DFT results

Calculations on K₂HfCl₆ (potassium hexachlorohafnate) [I4/m] with HSEsol yield a total magnetic moment per atom of 0.0 μ_B/atom.

Calculations on GdPa₄N₅ [P4/nmm] with r²SCAN (remark: the magnetic order is undecided) yield a total magnetic moment per atom of 0.7 μ_B/atom.

Calculations on Ba₂YInSe₅ [P-1] with r²SCAN+rVV10 yield a total magnetic moment per atom of 0.0 μ_B/atom.

With GGA-PBE, we obtain for orthorhombic barium indate a total magnetic moment per atom of 0.0 μ_B/atom.

Calculations on ReAl [Pm-3m] with r²SCAN yield a total magnetic moment per atom of 0.0 μ_B/atom.

Calculations on NaSiO₂(OH) [P1] with optB86b-vdW yield a total magnetic moment per atom of 0.0 μ_B/atom.

Calculations on Li4GeO4 [Cmcm] with r²SCAN yield a total magnetic moment per atom of 0.0 μ_B/atom.

Calculations on K₂BaI₄ [Fd-3m] with r²SCAN yield a total magnetic moment per atom of 0.0 μ_B/atom.

Calculations on Pb2Fe5O10 [C2/m] with r²SCAN (remark: the magnetic order is undecided) yield a total magnetic moment per atom of 0.3 μ_B/atom.

With r²SCANh, we obtain for BaMg₂N₂ [P-3m1] a total magnetic moment per atom of 0.0 μ_B/atom.

Calculations on Cs₂TlI₃ [P-3m1] with GGA-PBE yield a total magnetic moment per atom of 0.0 μ_B/atom.

Calculations on CrTa₃Se₆ [P6₃22] with GGA-PBE yield a total magnetic moment per atom of 0.3 μ_B/atom.

With GGA-PBE, we obtain for Mg₃Mn₅O₁₂ [P1] a total magnetic moment per atom of 0.0 μ_B/atom.

Calculations on YbIr2 [Fd-3m] with GGA-PBE yield a total magnetic moment per atom of 0.1 μ_B/atom.

Calculations on Cu₂NiO₃ [P-1] with r²SCAN yield a total magnetic moment per atom of 0.0 μ_B/atom.

Calculations on TlF [Pbcm] with HSE yield a total magnetic moment per atom of 0.0 μ_B/atom.

With r²SCAN, we obtain for Pd4BiSb12 [P1] a total magnetic moment per atom of 0.0 μ_B/atom.

With r²SCAN+rVV10, we obtain for AgCuBr2 [P4/nmm] a total magnetic moment per atom of 0.0 μ_B/atom.

With r²SCAN+rVV10, we obtain for thortveitite-type Ca2As2O7 [C2/m] a total magnetic moment per atom of 0.0 μ_B/atom.

Calculations on Rb₅Sc₃Mo₂Se₁₀ [C2/m] with r²SCAN+rVV10 (remark: the magnetic order is undecided) yield a total magnetic moment per atom of 0.0 μ_B/atom.

Calculations on BiZn2O2(PO4) [Pnma] with r²SCAN yield a total magnetic moment per atom of 0.0 μ_B/atom.

With r²SCAN, we obtain for NdBO₃ (neodymium orthoborate) [R-3c] (remark: 4f moments left out) a total magnetic moment per atom of 0.0 μ_B/atom.

With r²SCAN+U, we obtain for Mn₇O₁₂ [C2/m] a total magnetic moment per atom of 0.0 μ_B/atom.

With r²SCAN, we obtain for NaMgAlO₃ [C2/m] a total magnetic moment per atom of 0.0 μ_B/atom.